DFT results

According to r²SCAN+U, O7V2Y2 [P-1] has a valence band effective density of states N_v at 300 K of 4e+20 cm^-3, an energy separation to the next valence band of the same spin of 0.00 eV and an E_VBM − E_VBM(opposite spin) of 2.85 eV.
According to r²SCAN+U, Cl6GaRbU [P-31c] has a valence band effective density of states N_v at 300 K of 1.9e+20 cm^-3, an energy separation to the next valence band of the same spin of 0.00 eV and an E_VBM − E_VBM(opposite spin) of 0.54 eV.
At the r²SCAN+rVV10 level, Cl2Cs2F4Nb [C2/m] shows a valence band effective density of states N_v at 300 K of 8.6e+20 cm^-3.
According to r2SCAN, CuAmF6 [Fm-3m] has a valence band effective density of states N_v at 300 K of 2.1e+20 cm^-3, an energy separation to the next valence band of the same spin of 0.41 eV and an E_VBM − E_VBM(opposite spin) of 0.92 eV.